r2SCAN+U predicts that a Ni$_{3}$Zn$_{2}$O$_{8}$(201) slab (C2/m) (a half layer of Ni termination above 2 O) has a surface energy σ of 1.12 J/m².